First-principles data

Formula & Symmetry & Functional & Static SHG d$_{max}$ (parallel polarizations) [pm/V] & Static Kurtz–Perry effective NLO coefficient d$_{KP}$ [pm/V] \\
\hline
Te$_2$SO$_7$ & Pmn2$_1$, no. 31 & r2SCAN, static, by perturbation theory & 4.86 & 2.91 \\
Cd2SiS4 & I-42m & r2SCAN, static, by perturbation theory & 13.25 & 9.70 \\
BaMg(CO3)2 & R-3m & the static χ⁽²⁾, static, by perturbation theory & 0.00 & 0.00 \\
ZrGeO$_4$ (zirconium germanate) & I4$_1$/a, no. 88 & the static χ⁽²⁾, static, by perturbation theory & 0.00 & 0.00 \\